Simulation summary

## HfSn2S4Se2 (Cm), -2.4% biaxial strain in the (001) plane
rVV10 results
volume per atom: 24.1 A^3/atom

## SrAlSn (P$\bar{6}$m2, no. 187)
LDA results
volume per atom: 27.5 A^3/atom

## NbPdGe (P63mc), on the lattice of HfPdGe
PBEsol results
DOS within ~0.2 eV of E$_{F}$: 0.937 states/eV per atom
polarization-averaged intraband plasma energy: 2.300 eV
bare in-plane plasma frequency ω$_{p}$,ab: 1.754 eV
free-carrier plasma energy in the c direction: 3.118 eV
direction-averaged ρλ: 19.93 10⁻¹⁶ Ω m²
product of resistivity and electron mean free path in the ab plane: 27.82 10⁻¹⁶ Ω m²

## Ag$_{2}$CdGeTe$_{2}$Se$_{2}$ (C2, no. 5), +0.75% equibiaxial strain in (100)
LDA results
E$_{strained}$ − E$_{unstrained}$: 0.375 meV atom⁻¹
average of the two in-plane principal stresses (tension taken as positive): 0.277 GPa

## silicon diselenide (Ibam, no. 72), at 8 GPa
revPBE0 results
calculated direct band gap: 3.200 eV

## CdAlPSe (R3m, no. 160)
B3PW91 results
calculated E$_{g}$: 2.68 eV

## RbK₃Zn₂As₂H₂ (Pm)
M06-SX results
calculated direct band gap: 2.466 eV

## LiBaSrCuO4 (Pmmm)
SevenNet-l3i5 (machine-learned potential) results
bulk modulus: 77 GPa

## ZrCuPdAl (F$\bar{4}$3m, no. 216)
LDA results
volume per atom: 15.2 A^3/atom

## Al$_{5}$AsSb$_{4}$ (R3m, no. 160), at 2 GPa
r2SCAN results
lattice parameter a: 4.257 Å
cell parameter along the c axis: 52.18 Å
theoretical density: 4.239 g/cm³
average nearest-neighbor distance: 2.582 Å
distance from arsenic to the closest atom in its first coordination shell: 2.447 Å
maximum first-shell As–neighbour separation r$_{max}$: 2.552 Å

## CdHg6Se5Te2 (R3m)
PBEsol results
remark: without LO-TO splitting
highest phonon wavenumber at q = 0 (without LO–TO splitting): 186 cm-1

## RuMo$_{3}$C$_{2}$N$_{2}$ (P$\bar{3}$m1, no. 164)
LDA results
remark: doubtful: it includes the strain energy of another functional's geometry
formation energy from the elements: -0.50 eV atom⁻¹